First-principles data

hybrid DFT (HSE06) run on BaCa3Se4 [I4/mmm] finished: E − E(P4/mmm ordering) = 5.437 meV per atom